| compound | space group | system | method | remark | isotropic hyperfine coupling constant of ¹⁷⁷Hf [MHz] | ¹⁷⁷Hf dipolar HFC A_dip (A∥ = A_iso + 2A_dip) [MHz] |
|---|---|---|---|---|---|---|
| HfO2 | Pca21 | vacancy of Hf, charge -1, spin 1/2, about C1 symmetry, nucleus: Hf with 7 O at 1.98 to 2.27 Å, 4.59 Å from the atom with the most spin | HSE | the state is in doubt; the electron may be partly the host's own; the isotropic part lacks core polarization | -0.14 | 0.61 |